First-principles data

At the PBE level, the CdAs (001) surface [Pbca, no. 61] (4.1-Å-thick slab) shows an electron affinity of 3.53 eV.
At the PBE level, the Sn$_3$SeTe$_2$ (10$\bar{1}$0) surface [P$\bar{3}$m1, no. 164] (11.3-Å-thick slab) shows an electron affinity of 3.97 eV.
At the LDA level, a neutral tellurium-site vacancy (VTe) (next to 1 Bi and 2 Sb) in a sheet of BiSbTe$_3$ (20 atoms/cell) shows an electron affinity of 4.60 eV.
According to PBE, the Zn$_5$SeTe$_4$ (11$\bar{2}$0) surface [R3m, no. 160] (6.4-Å-thick slab) has an electron affinity of 3.47 eV.